Simulation summary

formula & system & theory & remark & result \\
\hline
interstitial O in amorphous In-Zn oxide (In:Zn = 2:1) & at a site where it rests at charge 0 as a peroxide ion, with O bonded to Zn at 1.96 Å, In at 2.20 Å, In at 2.56 Å, and O bonded to Zn at 2.03 Å, In at 2.23 Å & DFT-HSE06 & a learned potential made the glass; not checked against measurements, and a related check on crystals missed; the RPA puts such levels lower in energy; one site in one model & E$_c$ − ε(0/2-) 0.41 eV \\
N dopant at the O site of amorphous In-Zn-O with cation ratio In:Zn = 1:3 & O site originally coordinated by four Zn atoms at 1.92, 1.96, 1.99 and 2.02 Å & DFT-HSE06 & a learned potential made the glass; not checked against measurements, and a related check on crystals missed; a single hole may be bound too weakly; one site in one model & E$_c$ − ε(+/0) 0.08 eV; E$_c$ − ε(0/-) 0.30 eV; ε(+/0) − E$_v$ 2.00 eV; ε(0/-) − E$_v$ 1.78 eV \\
N on O's site in amorphous In-Ga-Zn oxide (In:Ga:Zn = 2:1:2) & at an O site originally bonded to Ga at 1.90 Å, Zn at 2.05 Å, Zn at 2.05 Å, Zn at 2.05 Å & HISS & a learned potential made the glass; not checked against measurements, and a related check on crystals missed; a single hole may be bound too weakly; one site in one model & E$_c$ − ε(+/0) -0.21 eV; E$_c$ − ε(0/-) 0.99 eV; ε(+/0) − E$_v$ 3.38 eV; ε(0/-) − E$_v$ 2.18 eV \\
interstitial O in amorphous InGaZnO4 of low density (5.24 g/cm³) & at a site where it rests at charge 0 as a peroxide ion, with O bonded to Zn at 2.11 Å, In at 2.21 Å, and O bonded to Ga at 1.90 Å, In at 2.25 Å & HISS & a learned potential made the glass; not checked against measurements, and a related check on crystals missed; a single hole may be bound too weakly; one site in one model & E$_c$ − ε(0/-) 1.07 eV; E$_c$ − ε(-/2-) 1.58 eV; ε(0/-) − E$_v$ 2.15 eV; ε(-/2-) − E$_v$ 1.64 eV \\
O-site N dopant in amorphous InGaZnO (In/Ga/Zn = 3/1/2) & O site, original bond lengths Ga–O 1.85 Å, Zn–O 2.02 and 2.05 Å, In–O 2.11 Å & DFT-r2SCAN & a learned potential made the glass; not checked against measurements, and a related check on crystals missed; the RPA puts such levels lower in energy; one site in one model; includes a lasting rearrangement of the glass & E$_c$ − ε(+/-) 0.25 eV \\
N dopant at the O site of amorphous In-Zn-O with cation ratio In:Zn = 5:1 & O site with Zn–O = 1.93 Å and In–O = 2.10, 2.14 Å before defect formation & DFT-r2SCAN & a learned potential made the glass; not checked against measurements, and a related check on crystals missed; a single hole may be bound too weakly; one site in one model & E$_c$ − ε(+/0) -0.09 eV; ε(+/0) − E$_v$ 1.03 eV \\
oxygen vacancy in amorphous In–Ga–Zn–O (In:Ga:Zn = 2:1:1) & site-averaged value & DFT-r2SCAN & a learned potential made the glass; not checked against measurements; the RPA puts such levels lower in energy; some of its traps are shallow in r2SCAN, and may ionise in a larger cell & E$_c$ − ε(2+/0) -0.44 eV; depth of the ε(+2/0) transition level below the CBM, after any downhill hop at each charge -0.61 eV; E$_{CBM}$ − E(+2/0) with both charge states at the same site -0.21 eV \\
N dopant at the O site of amorphous Ga-Zn-O with cation ratio Ga:Zn = 2:1 & O site coordinated by two Ga (1.94, 2.13 Å) and two Zn (1.97, 1.98 Å) in the pristine host & DD-PBE0 & a learned potential made the glass; not checked against measurements, and a related check on crystals missed; one site in one model & E$_c$ − ε(+/-) 2.50 eV; ε(+/-) − E$_v$ 1.93 eV \\